{"formula": "3C-SiC", "sg": "F-43m", "case": "vanadium at the silicon position, most stable geometry for each charge state", "xc": "r2SCAN meta-GGA", "remark": "not checked against measurements", "Ω_rel for q = +1 with E_F at the valence-band maximum [Å³]": 2.1, "relaxation volume for q = +1, E_F at the CBM [Å³]": 1.6, "linear strain dependence of the formation energy under in-plane biaxial tension on (001), defect charge +1, Fermi level pinned at the valence band edge [meV/%]": -40, "strain derivative of the defect formation energy under uniaxial tension along [110], charge state +1, Fermi level at the VBM [meV/%]": -21}
{"formula": "zincite (ZnO)", "case": "defect pair of nitrogen at the oxygen position and sulfur at the oxygen position, most stable geometry for each charge state", "xc": "HSE06 hybrid DFT", "remark": "not checked against measurements", "relaxation volume in charge state 0 [Å³]": 13.0, "biaxial strain coefficient of the formation energy, (001) plane, tensile strain positive, charge state q = 0 [meV/%]": -151, "minimum ∂E_form/∂ε over orientations, uniaxial tension along [100] with lateral relaxation, charge state 0 [meV/%]": -50, "rate of change of the formation energy with uniaxial-stress tensile strain along [100], q = 0, highest value over orientations [meV/%]": -39}
{"formula": "cubic Sc2O3", "sg": "Ia-3", "case": "Mg on Sc's site next to a vacancy of O, in its lowest form at each charge", "xc": "r2SCAN meta-GGA", "remark": "not checked against measurements", "Ω_rel for q = +1 with E_F at the valence-band maximum [Å³]": -0.2, "relaxation volume for q = +1, E_F at the CBM [Å³]": 1.1, "minimum dE_f/dε over defect orientations for biaxial tensile strain in the (001) plane, q = +1, E_F at the VBM [meV/%]": -5, "largest (most positive) strain derivative of the formation energy among defect orientations, (001) biaxial tension, charge state +1, Fermi level at the valence band maximum [meV/%]": 9, "lowest slope of formation energy vs. tensile strain among defect orientations, uniaxial stress along [110], charge +1, Fermi level at the valence band maximum [meV/%]": -27, "formation energy change per unit tensile strain under [110] uniaxial stress, highest value over orientations, q = +1, E_F at the valence band maximum [meV/%]": 32}
{"formula": "zirconium silicide (ZrSi₂)", "sg": "Cmcm", "case": "diffusion of interstitial sulfur, equilibrium configuration S replacing Si (host Si ejected), highest transition state on the [100] path, 4 Si and 3 Zr nearest neighbours, Si sublattice displaced off ideal sites", "xc": "r2SCAN meta-GGA", "remark": "rough, from a coarse k-mesh", "defect relaxation volume [Å³]": 20.7}
{"formula": "cubic GaAs", "case": "defect pair of a gallium-on-arsenic antisite and tellurium at the arsenic position, most stable geometry for each charge state", "xc": "DD-r²SCAN", "Ω_rel for q = -1 with E_F at the valence-band maximum [Å³]": 17.6, "relaxation volume for q = -1, E_F at the CBM [Å³]": -0.7, "minimum dE_f/dε over defect orientations for biaxial tensile strain in the (001) plane, q = -1, E_F at the VBM [meV/%]": -96, "largest (most positive) strain derivative of the formation energy among defect orientations, (001) biaxial tension, charge state -1, Fermi level at the valence band maximum [meV/%]": -91, "lowest slope of formation energy vs. tensile strain among defect orientations, uniaxial stress along [110], charge -1, Fermi level at the valence band maximum [meV/%]": -47, "formation energy change per unit tensile strain under [110] uniaxial stress, highest value over orientations, q = -1, E_F at the valence band maximum [meV/%]": -43}
{"formula": "α-quartz SiO2", "sg": "P3221", "case": "As on Si's site next to S on O's site, in its lowest form at each charge", "xc": "DD-r²SCAN", "remark": "not checked against measurements", "Ω_rel for q = +1 with E_F at the valence-band maximum [Å³]": 15.2, "relaxation volume for q = +1, E_F at the CBM [Å³]": 35.8, "linear strain dependence of the formation energy under in-plane biaxial tension on (001), defect charge +1, Fermi level pinned at the valence band edge [meV/%]": -58, "lowest slope of formation energy vs. tensile strain among defect orientations, uniaxial stress along [100], charge +1, Fermi level at the valence band maximum [meV/%]": -52, "formation energy change per unit tensile strain under [100] uniaxial stress, highest value over orientations, q = +1, E_F at the valence band maximum [meV/%]": 0}
{"formula": "zincblende ZnS", "sg": "F-43m", "case": "defect pair of magnesium at the zinc position and a vacant zinc site, in the energetically most favorable arrangement on its migration route", "xc": "HSE06 hybrid DFT", "remark": "a rival form or path lies close; not checked against measurements", "Ω_rel for q = -2 with E_F at the valence-band maximum [Å³]": -2.2, "relaxation volume for q = -2, E_F at the CBM [Å³]": -22.4}
{"formula": "w-AlN", "case": "defect pair of sulfur at the nitrogen position and a vacant aluminum site, most stable geometry for each charge state", "xc": "HSE06 hybrid DFT", "remark": "not checked against measurements", "Ω_rel for q = -2 with E_F at the valence-band maximum [Å³]": 11.9, "relaxation volume for q = -2, E_F at the CBM [Å³]": -2.1, "linear strain dependence of the formation energy under in-plane biaxial tension on (001), defect charge -2, Fermi level pinned at the valence band edge [meV/%]": -481, "lowest slope of formation energy vs. tensile strain among defect orientations, uniaxial stress along [100], charge -2, Fermi level at the valence band maximum [meV/%]": -185, "formation energy change per unit tensile strain under [100] uniaxial stress, highest value over orientations, q = -2, E_F at the valence band maximum [meV/%]": -164}
{"formula": "cubic Y2O3", "sg": "Ia-3", "case": "Al on Y's site next to Al on Y's site, in its lowest form at each charge", "xc": "HSE06 hybrid DFT", "remark": "not checked against measurements", "relaxation volume in charge state 0 [Å³]": -25.3, "min. slope of formation energy vs. (001) biaxial tensile strain across orientational variants of the defect, charge 0 [meV/%]": 180, "largest (most positive or least negative) strain derivative of the formation energy among defect orientations, (001) biaxial tension, q = 0 [meV/%]": 337, "minimum ∂E_form/∂ε over orientations, uniaxial tension along [110] with lateral relaxation, charge state 0 [meV/%]": 33, "rate of change of the formation energy with uniaxial-stress tensile strain along [110], q = 0, highest value over orientations [meV/%]": 192}
{"formula": "Mo3Al", "sg": "Pm-3n", "case": "Ar migration by the interstitial mechanism, at the highest saddle for diffusion in three dimensions, Ar next to 1 Al and 4 Mo", "xc": "r2SCAN meta-GGA", "remark": "rough, from a coarse k-mesh", "defect relaxation volume [Å³]": 23.4}
{"formula": "monoclinic ZrO₂", "case": "defect pair of niobium at the zirconium position and strontium at the zirconium position, most stable geometry for each charge state", "xc": "DD-r²SCAN", "remark": "not checked against measurements", "Ω_rel for q = -2 with E_F at the valence-band maximum [Å³]": 11.6, "relaxation volume for q = -2, E_F at the CBM [Å³]": 11.0}
{"formula": "HfSiO₄", "sg": "I4₁/amd", "case": "defect pair of boron at the silicon position and titanium at the hafnium position, most stable geometry for each charge state", "xc": "r2SCAN meta-GGA", "remark": "the pair may not be bound; not checked against measurements", "Ω_rel for q = -3 with E_F at the valence-band maximum [Å³]": 1.4, "relaxation volume for q = -3, E_F at the CBM [Å³]": -10.5}
{"formula": "monoclinic HfO2", "sg": "P21/c", "case": "N on O's site next to Sn on Hf's site, in its lowest form at each charge", "xc": "HSE06 hybrid DFT", "remark": "not checked against measurements", "Ω_rel for q = -1 with E_F at the valence-band maximum [Å³]": 3.5, "relaxation volume for q = -1, E_F at the CBM [Å³]": 3.5, "linear strain dependence of the formation energy under in-plane biaxial tension on (001), defect charge -1, Fermi level pinned at the valence band edge [meV/%]": -31, "strain derivative of the defect formation energy under uniaxial tension along [100], charge state -1, Fermi level at the VBM [meV/%]": -61}
{"formula": "sapphire (Al₂O₃)", "case": "defect pair of calcium at the aluminum position and germanium at the aluminum position, most stable geometry for each charge state", "xc": "HSE06 hybrid DFT", "remark": "not checked against measurements", "Ω_rel for q = +2 with E_F at the valence-band maximum [Å³]": 15.1, "relaxation volume for q = +2, E_F at the CBM [Å³]": 31.5}
{"formula": "rhombohedral perovskite LaAlO₃", "case": "defect pair of silicon at the aluminum position and a vacant aluminum site, most stable geometry for each charge state", "xc": "r2SCAN meta-GGA", "remark": "rough, as the host's stress is far from linear; not checked against measurements", "Ω_rel for q = -2 with E_F at the valence-band maximum [Å³]": 3.6, "relaxation volume for q = -2, E_F at the CBM [Å³]": 5.4, "linear strain dependence of the formation energy under in-plane biaxial tension on (001), defect charge -2, Fermi level pinned at the valence band edge [meV/%]": -62, "lowest slope of formation energy vs. tensile strain among defect orientations, uniaxial stress along [100], charge -2, Fermi level at the valence band maximum [meV/%]": -22, "formation energy change per unit tensile strain under [100] uniaxial stress, highest value over orientations, q = -2, E_F at the valence band maximum [meV/%]": 1}
{"formula": "hafnium zirconium oxide (HfZrO₄)", "sg": "Pc", "case": "defect pair of tungsten at the hafnium position and yttrium at the hafnium position, ordered phase of the alloy, minimum-energy defect configuration at each q", "xc": "DD-r²SCAN", "remark": "not checked against measurements", "Ω_rel for q = +1 with E_F at the valence-band maximum [Å³]": 2.1, "relaxation volume for q = +1, E_F at the CBM [Å³]": 4.3, "linear strain dependence of the formation energy under in-plane biaxial tension on (001), defect charge +1, Fermi level pinned at the valence band edge [meV/%]": -53, "strain derivative of the defect formation energy under uniaxial tension along [100], charge state +1, Fermi level at the VBM [meV/%]": -45}
{"formula": "α-quartz GeO₂", "case": "zirconium interstitial defect, in the energetically most favorable arrangement on its migration route", "xc": "HSE06 hybrid DFT", "remark": "not checked against measurements", "Ω_rel for q = +2 with E_F at the valence-band maximum [Å³]": 20.5, "relaxation volume for q = +2, E_F at the CBM [Å³]": 38.4}
{"formula": "tantalum nitride (Ta₂N)", "sg": "P-31m", "case": "bound Ar–vacancy pair, with the vacancy on the Ta site,, Ar adjacent to 4 N and 5 Ta", "xc": "r2SCAN meta-GGA", "remark": "rough, from a coarse k-mesh", "defect relaxation volume [Å³]": 5.6}
{"formula": "sinoite (Si₂N₂O)", "case": "vanadium at the silicon position, most stable geometry for each charge state", "xc": "HSE06 hybrid DFT", "remark": "not checked against measurements", "Ω_rel for q = +1 with E_F at the valence-band maximum [Å³]": 2.6, "relaxation volume for q = +1, E_F at the CBM [Å³]": 11.8, "linear strain dependence of the formation energy under in-plane biaxial tension on (001), defect charge +1, Fermi level pinned at the valence band edge [meV/%]": -45, "strain derivative of the defect formation energy under uniaxial tension along [100], charge state +1, Fermi level at the VBM [meV/%]": -14}
{"formula": "diamond-cubic Ge", "sg": "Fd-3m", "case": "divacancy (V2), most stable geometry for each charge state", "xc": "HSE06 hybrid DFT", "remark": "the spin is unsure", "Ω_rel for q = -2 with E_F at the valence-band maximum [Å³]": -28.7, "relaxation volume for q = -2, E_F at the CBM [Å³]": -45.0, "linear strain dependence of the formation energy under in-plane biaxial tension on (001), defect charge -2, Fermi level pinned at the valence band edge [meV/%]": 169, "lowest slope of formation energy vs. tensile strain among defect orientations, uniaxial stress along [110], charge -2, Fermi level at the valence band maximum [meV/%]": 58, "formation energy change per unit tensile strain under [110] uniaxial stress, highest value over orientations, q = -2, E_F at the valence band maximum [meV/%]": 108}
{"formula": "wurtzite GaN", "case": "defect pair of cadmium at the gallium position and fluorine at the nitrogen position, most stable geometry for each charge state", "xc": "HSE06 hybrid DFT", "remark": "not checked against measurements", "Ω_rel for q = +1 with E_F at the valence-band maximum [Å³]": 12.4, "relaxation volume for q = +1, E_F at the CBM [Å³]": 18.5, "linear strain dependence of the formation energy under in-plane biaxial tension on (001), defect charge +1, Fermi level pinned at the valence band edge [meV/%]": -258, "lowest slope of formation energy vs. tensile strain among defect orientations, uniaxial stress along [100], charge +1, Fermi level at the valence band maximum [meV/%]": -99, "formation energy change per unit tensile strain under [100] uniaxial stress, highest value over orientations, q = +1, E_F at the valence band maximum [meV/%]": -82}
{"formula": "beta-Ga₂O₃", "sg": "C2/m", "case": "defect pair of calcium at the gallium position and lithium at the gallium position, most stable geometry for each charge state", "xc": "r2SCAN meta-GGA", "remark": "not checked against measurements", "relaxation volume in charge state 0 [Å³]": 13.1}
{"formula": "hexagonal La2O3", "sg": "P-3m1", "case": "Hf on La's site next to Y on La's site, in its lowest form at each charge", "xc": "HSE06 hybrid DFT", "remark": "not checked against measurements", "relaxation volume in charge state 0 [Å³]": -3.6}
{"formula": "cubic CaF₂", "case": "beryllium interstitial defect, in the energetically most favorable arrangement on its migration route", "xc": "HSE06 hybrid DFT", "remark": "a rival form or path lies close; not checked against measurements", "Ω_rel for q = +2 with E_F at the valence-band maximum [Å³]": 23.6, "relaxation volume for q = +2, E_F at the CBM [Å³]": 48.0}